First-principles data

amorphous 4:2:3 indium-gallium-zinc oxide, O atom (bonded to 1 In, 1 Ga and 1 Zn; 3.91 Å from the defect) at an O vacancy holding one H (charge +1; as H on metal; the missing O was bonded to 2 In and 2 Ga; nearest metals Ga at 1.8 Å, Ga at 2.1 Å, In at 2.5 Å, In at 2.5 Å and Zn at 3.2 Å)
functional: r2SCAN
remark: such values missed their lab check; a learned potential made the glass
oxygen-17 quadrupolar coupling C_Q: 5.78 MHz
ηQ: 0.49

amorphous 3:1:2 indium-gallium-zinc oxide, O atom (neighbours Ga at 1.88 Å (which has 4 O), Zn at 1.94 Å (4 O), In at 2.13 Å (5 O), In at 2.39 Å (6 O)), sample 5, generated by quenching, no defect introduced
functional: LAK ΔSCF on r2SCAN geometries
remark: not checked against measurements; a learned potential made the glass
oxygen 1s core-level binding energy minus its mean value in the film without defects: 0.16 eV

hydrogenated amorphous silicon carbonitride (SiCN:H) with 39% H (modelled as Si36N22C28H54), reaction Si-H + HCl → Si-Cl + H2 of one molecule with one Si-H bond, at one 1.49 Å bond picked as typical, with the attacked Si bonded to 1 H, 2 N and 1 C, and the leaving H to 1 Si
functional: rev-vdW-DF2 on r2SCAN+rVV10 geometries
remark: the same calculation in r2SCAN+rVV10 missed its lab check on reaction energies; the glass is a bond-switching model
overall reaction energy from the separated molecule and glass to the reacted glass and gaseous by-product (negative if exothermic): -0.89 eV

gas-phase reaction LaBr3 → LaBr2 + Br
functional: a collision-limit estimate on r2SCAN-D4//PBE0-D3(BJ)
remark: not checked against measurements
log₁₀ of the upper-bound high-pressure-limit rate coefficient in s⁻¹ at 200 °C: -33.4
log₁₀ of the upper-bound high-pressure-limit rate coefficient in s⁻¹ at 300 °C: -24.6
log₁₀ of the upper-bound high-pressure-limit rate coefficient in s⁻¹ at 400 °C: -18.5

gas-phase dissociative ionization e⁻ + MoOCl(OMe) → MoOCl⁺ + OCH3 + 2 e⁻
functional: PBE0-D3(BJ)//ωB97X-D3(BJ)
remark: not checked against measurements
thermochemical threshold at 0 K: 12.28 eV

gas-phase reaction HfCl3(NHEt) → HfHCl3 + HN=CHMe
functional: ωB97M-V//PBE0-D3(BJ)
remark: not checked against measurements; the saddle lies below the separated products
one-step activation enthalpy at 298 K: 162.7 kJ mol⁻¹
single-step Gibbs free energy barrier at 298 K and 1 bar: 167 kJ mol⁻¹
single-step Gibbs free energy barrier at 500 K and 1 bar: 169 kJ mol⁻¹
single-step Gibbs free energy barrier at 700 K and 1 bar: 171 kJ mol⁻¹

TiH(N(CH3)2)2Cl adsorbed on Al-terminated γ-TiAl(110)
functional: rev-vdW-DF2
intra-adsorbate C–N bond length: 1.48 Å
intra-adsorbate Ti–Cl bond length: 2.26 Å
intra-adsorbate Ti–H bond length: 1.99 Å

gas-phase dissociative ionization e⁻ + BH(OEt) → BH⁺ + OEt + 2 e⁻
functional: B2GP-PLYP-D3(BJ)//ωB97X-D3(BJ)
remark: not checked against measurements; a structure keeps a stray imaginary mode
thermochemical threshold at 0 K: 14.72 eV

gaseous Al(tBu)3, name: tris(tert-butyl)aluminium
functional: ωB97X-D3(BJ)
zero point energy (ZPE): 9.947 eV

TaCl5/a-SiO2 with 4.1 surface Si-CH3 groups per nm², molecularly adsorbed at 0.69 per nm²
functional: ωB97M-V//r2SCAN+rVV10
remark: not checked against measurements; one small patch, and a learned potential made the glass
adsorption energy (negative if bound): -0.67 eV

H-terminated Si(111) (one H per surface Si atom), etch step (*Si)SiH(OH)2 + HF(g) → *SiH + SiHF(OH)2(g) (HF breaking the last Si-Si back bond), 1.15 nm² supercell
functional: transition-state theory on RPBE//r2SCAN+rVV10
remark: r2SCAN+rVV10 missed its lab check on barriers
base-10 logarithm of the reaction rate in s⁻¹ per unoccupied site, starting from the gaseous reactant at 1 Torr and 25 °C: -19.8
base-10 logarithm of the reaction rate in s⁻¹ per unoccupied site, starting from the gaseous reactant at 1 Torr and 250 °C: -10.4
base-10 logarithm of the reaction rate in s⁻¹ per unoccupied site, starting from the gaseous reactant at 1 Torr and 600 °C: -5.3
base-10 logarithm of the first-order rate constant in s⁻¹ for reaction of the adsorbed reactant at 25 °C: -12.3

monoclinic hafnia (P2_1/c), Hf-site Nb neighboring an O vacancy defect, O site with 4 Hf ligands, mean bond length 2.20 Å, net spin moment 2 μB when the charge is -1 and 1 μB when it is -2
functional: HSE06
(−/2−) thermodynamic transition level above the valence band edge: 5.40 eV
(−/2−) thermodynamic transition level below the conduction band edge: 0.32 eV